Computed values

| compound | symmetry | system | method | result |
|---|---|---|---|---|
| MgCd₃As₈ | No. 21 | - | optB88-vdW | hole eff. mass (directional harmonic avg.) 0.222 mₑ |
| ZrTe₂ (zirconium(IV) telluride) | No. 166 | under 3 GPa | HSE06+D3(BJ) | volume per atom 27 A^3/atom |
| Ga₄BP₅ | No. 160 | - | GW (G0W0 from HSE06) | calculated direct gap Eg,dir 1.743 eV |
| BaZnO₂ (barium zinc oxide) | No. 152 | under uniaxial strain of -1% in the [11̄00] direction | rigid-ion Morse (force field) | frequency of the lowest Γ-point optical mode (negative values denote imaginary frequencies) 87.68 1/cm |
| BaZnSn | No. 63 | - | r2SCAN | cell length a 4.689 angstrom; lattice parameter b 8.130 angstrom; unit-cell edge length c 9.982 angstrom; mass per unit volume 5.611 g/cc; average nearest-neighbor distance 3.031 angstrom; Zn–neighbour distance averaged over the 3 closest atoms 2.708 angstrom |
| Nb₉FeRu₂ | No. 12 | - | LDA | electronic density of states near the Fermi level (within about 0.4 eV) 0.722 states/eV per atom |
| Ti₂TaNbGe₂ | No. 115 | - | HSE06 | calculated band gap 0.0 eV |
| Mg₂AsN₃ | No. 36 | - | PBEsol+D3(BJ) | hole eff. mass (directional harmonic avg.) 1.266 mₑ |